First-principles data

According to r²SCAN+rVV10, against HSE06's band edges, a selenium-for-bromine substitution (Se_Br) in ordered Hg0.5Zn0.5Br2 (I-4, #82) has a defect's donor level, below the conduction-band bottom of 2.06 eV, a defect's acceptor level, above the valence-band top of 1.80 eV, a defect's deepest level, from the nearer band edge of 1.39 eV, a peak energy of the acceptor's emission of 1.41 eV and a defect's classical barrier to capture of 1.26 eV.
According to r²SCAN+rVV10, against HSE06's band edges, interstitial H in In2GaTe3 (C2/m) (remark: relaxed again to a volume 8% smaller than its try's) has a defect's donor level, below the conduction-band bottom of 0.65 eV, a defect's acceptor level, above the valence-band top of 0.94 eV, a defect's deepest level, from the nearer band edge of 0.65 eV and a formation energy of interstitial H⁺ at the valence-band top of 0.63 eV.
At the r²SCAN, against HSE06's band edges level, the hydrogen interstitial (H_i) in Zn16S17 (C2, #5) shows a defect's donor level, below the conduction-band bottom of 0.93 eV, a defect's acceptor level, above the valence-band top of 1.88 eV, a defect's deepest level, from the nearer band edge of 0.93 eV and a formation energy of interstitial H⁺ at the valence-band top of 0.00 eV.
At the r²SCAN, against HSE06's band edges level, a calcium-for-lanthanum substitution (Ca_La) in Ba3La4O9 (R3, #146) shows a defect's donor level, below the conduction-band bottom of 3.64 eV, a defect's deepest level, from the nearer band edge of 0.73 eV and a defect's acceptor level, above the valence-band top of 0.73 eV.